formula & symmetry & method & result \\
\hline
Ag2HgSnSeS3 & Cm, #8 & r2SCAN+rVV10 & Ag 4d orbital occupancy per atom 9.8; occupied Ag 4d band centre relative to the VBM -3.27 eV; Hg 5d orbital occupancy per atom 10; occupied Hg 5d band centre relative to the VBM -6.85 eV; Sn 5s orbital occupancy per atom 1.2; occupied Sn 5s band centre relative to the VBM -8.83 eV \\
Zr$_{3}$Pd$_{12}$Ag & P4/mmm & r²SCAN & Zr 4d orbital occupancy per atom 2.8; occupied Zr 4d band center relative to the Fermi level -3.16 eV; Pd 4d orbital occupancy per atom 9.3; occupied Pd 4d band center relative to the Fermi level -2.92 eV; Ag 4d orbital occupancy per atom 9.8; occupied Ag 4d band center relative to the Fermi level -4.09 eV \\
Sr4AsBr5 & C2/m & r2SCAN+rVV10 & As 4s orbital occupancy per atom 1.8; occupied As 4s band centre relative to the VBM -8.74 eV; As 4p orbital occupancy per atom 5.0; occupied As 4p band centre relative to the VBM -0.62 eV; Br 4p orbital occupancy per atom 5.7; occupied Br 4p band centre relative to the VBM -3.67 eV \\
Pt$_{4}$Cu$_{7}$ & P1 & r²SCAN & Pt 5d orbital occupancy per atom 9.2; occupied Pt 5d band center relative to the Fermi level -3.35 eV; Cu 3d orbital occupancy per atom 9.8; occupied Cu 3d band center relative to the Fermi level -2.61 eV \\
MgMn3Pd12 & P4/mmm & r²SCAN & Mn 3d orbital occupancy per atom 5.4; occupied Mn 3d band center relative to the Fermi level -2.93 eV; Pd 4d orbital occupancy per atom 9.4; occupied Pd 4d band center relative to the Fermi level -2.66 eV \\
In$_{5}$Al & Cm & r²SCAN & In 5s orbital occupancy per atom 1.2; occupied In 5s band center relative to the Fermi level -4.80 eV; In 5p orbital occupancy per atom 1.8; occupied In 5p band center relative to the Fermi level -3.52 eV; Al 3p orbital occupancy per atom 1.9; occupied Al 3p band center relative to the Fermi level -3.64 eV \\
CeNpAsO & P2$_{1}$ & r2SCAN+rVV10 & O 2p orbital occupancy per atom 4.6; occupied O 2p band center relative to the Fermi level -5.59 eV \\
CsLaGe$_{2}$O$_{6}$ & C2/c & r²SCAN & Ge 4s orbital occupancy per atom 0.6; occupied Ge 4s band centre relative to the VBM -6.78 eV; Ge 4p orbital occupancy per atom 1.0; occupied Ge 4p band centre relative to the VBM -3.56 eV; O 2p orbital occupancy per atom 5.0; occupied O 2p band centre relative to the VBM -1.70 eV \\
BaMg$_{9}$Zn$_{2}$ & I4$_{1}$/amd & r²SCAN & Ba 5p orbital occupancy per atom 6.0; occupied Ba 5p band center relative to the Fermi level -13.95 eV; Zn 3d orbital occupancy per atom 10; occupied Zn 3d band center relative to the Fermi level -7.41 eV \\
C$_{8}$H$_{12}$N$_{2}$O$_{4}$S$_{2}$Zn & P2$_{1}$ & r2SCAN+rVV10 & N 2p orbital occupancy per atom 3.8; occupied N 2p band centre relative to the VBM -5.56 eV; H 1s orbital occupancy per atom 0.7; occupied H 1s band centre relative to the VBM -6.20 eV; Zn 3d orbital occupancy per atom 10; occupied Zn 3d band centre relative to the VBM -4.82 eV \\
Ag2(NH3)4SO4 & P-421c & r2SCAN+rVV10 & H 1s orbital occupancy per atom 0.4; occupied H 1s band centre relative to the VBM -7.51 eV; S 3p orbital occupancy per atom 1.2; occupied S 3p band centre relative to the VBM -7.08 eV \\
C6H3Cl2OTl & C2 & r2SCAN+rVV10 & C 2p orbital occupancy per atom 2.7; occupied C 2p band centre relative to the VBM -5.23 eV; O 2p orbital occupancy per atom 4.7; occupied O 2p band centre relative to the VBM -3.59 eV; Cl 3p orbital occupancy per atom 5.0; occupied Cl 3p band centre relative to the VBM -3.73 eV \\
Ba4PdTeI2 & P2/m & r2SCAN+rVV10 & Te 5p orbital occupancy per atom 5.4; occupied Te 5p band center relative to the Fermi level -3.48 eV; I 5p orbital occupancy per atom 5.7; occupied I 5p band center relative to the Fermi level -5.23 eV \\
Sc3PuS4 & R-3m & r²SCAN & Sc 3d orbital occupancy per atom 1.9; occupied Sc 3d band center relative to the Fermi level -3.62 eV; Pu 6d orbital occupancy per atom 2.2; Pu 5f orbital occupancy per atom 5.5; occupied Pu 5f band center relative to the Fermi level -1.09 eV; S 3p orbital occupancy per atom 4.6 \\
Sc$_{6}$Zn$_{5}$Sn & Cmmm & r²SCAN & Sc 3d orbital occupancy per atom 2.1; occupied Sc 3d band center relative to the Fermi level -1.63 eV; Zn 3d orbital occupancy per atom 9.9; occupied Zn 3d band center relative to the Fermi level -7.29 eV; Sn 5s orbital occupancy per atom 1.4; occupied Sn 5s band center relative to the Fermi level -8.06 eV \\
MgNb$_{4}$Ru$_{5}$ & P4/mmm & r²SCAN & Nb 4d orbital occupancy per atom 4.0; occupied Nb 4d band center relative to the Fermi level -3.55 eV; Ru 4d orbital occupancy per atom 7.4; occupied Ru 4d band center relative to the Fermi level -3.26 eV \\
Zr$_{5}$VSb$_{2}$ & I4/mcm & r²SCAN & Zr 4d orbital occupancy per atom 3.2; occupied Zr 4d band center relative to the Fermi level -1.60 eV; V 3d orbital occupancy per atom 3.8; occupied V 3d band center relative to the Fermi level -1.28 eV; Sb 5s orbital occupancy per atom 1.5; occupied Sb 5s band center relative to the Fermi level -10.17 eV \\
Zr3BiTe & P21/m & r2SCAN+rVV10 & Zr 4d orbital occupancy per atom 3.2; occupied Zr 4d band center relative to the Fermi level -1.71 eV; Bi 6s orbital occupancy per atom 1.6; occupied Bi 6s band center relative to the Fermi level -11.51 eV; Bi 6p orbital occupancy per atom 3.6; occupied Bi 6p band center relative to the Fermi level -3.21 eV \\
UOSe (uranium oxyselenide) & P4/nmm & r²SCAN & U 6d orbital occupancy per atom 1.6; occupied U 6d band center relative to the Fermi level -4.11 eV; U 5f orbital occupancy per atom 2.8; occupied U 5f band center relative to the Fermi level -0.85 eV; O 2p orbital occupancy per atom 4.6; occupied O 2p band center relative to the Fermi level -5.15 eV \\
HfZr$_{6}$In$_{5}$ & P2/m & r²SCAN & Hf 5d orbital occupancy per atom 3.0; occupied Hf 5d band center relative to the Fermi level -1.34 eV; Zr 4d orbital occupancy per atom 3.1; occupied Zr 4d band center relative to the Fermi level -1.46 eV; In 5s orbital occupancy per atom 1.1; occupied In 5s band center relative to the Fermi level -6.06 eV \\
ZrNi5Zn7 & Imm2 & r²SCAN & Zr 4d orbital occupancy per atom 3.5; occupied Zr 4d band center relative to the Fermi level -2.40 eV; Ni 3d orbital occupancy per atom 9.0; occupied Ni 3d band center relative to the Fermi level -1.94 eV; Zn 3d orbital occupancy per atom 10; occupied Zn 3d band center relative to the Fermi level -7.49 eV \\
CaY$_{2}$CuAu$_{2}$In$_{3}$ & Amm2 & r²SCAN & In 5s orbital occupancy per atom 1.3; occupied In 5s band center relative to the Fermi level -5.71 eV; In 5p orbital occupancy per atom 2.5; occupied In 5p band center relative to the Fermi level -2.53 eV \\
Ag$_{3}$OsBr$_{6}$Cl$_{2}$ & C2/m & r2SCAN+rVV10 & Ag 4d orbital occupancy per atom 9.8; occupied Ag 4d band center relative to the Fermi level -2.76 eV; Os 5d orbital occupancy per atom 6.2; occupied Os 5d band center relative to the Fermi level -3.63 eV; Br 4p orbital occupancy per atom 5.3; occupied Br 4p band center relative to the Fermi level -2.97 eV \\
SrAu$_{2}$Ga$_{2}$ & P4/nmm & r²SCAN & Au 5d orbital occupancy per atom 9.6; occupied Au 5d band center relative to the Fermi level -5.07 eV; Ga 4s orbital occupancy per atom 1.4; occupied Ga 4s band center relative to the Fermi level -6.31 eV; Ga 4p orbital occupancy per atom 2.5; occupied Ga 4p band center relative to the Fermi level -3.00 eV \\